r2SCAN gives interstitial Cu at the Ge/Si(001) interface (sheet concentration of 1.69×10¹⁴ atoms/cm²) (remark: another sort of site lies lower) a solute segregation energy ΔE<sub>seg</sub> referenced to a bulk-like site in Si of 0.03 eV, a solute segregation energy ΔE<sub>seg</sub> referenced to a bulk-like site in Ge of -0.54 eV and a transfer energy from bulk Si to bulk Ge of 0.58 eV.